Calculated properties

* BaAg2BSe4 (#121): r2SCAN meta-GGA (remark: metallic, and in good metals electrons carry most of the heat) bulk/shear modulus ratio 2.58, speed of longitudinal sound waves 3.67 km/s, shear wave velocity 1.85 km/s, Debye-averaged speed of sound 2.08 km/s, Debye characteristic temperature 216 K, minimum lattice thermal conductivity 0.50 W m⁻¹ K⁻¹